At the DFT-HSE06 level, LuWO4 [P2/c] (remark: doubtful: it includes the strain energy of another functional's geometry) shows a heat of formation of -2.67 eV/atom.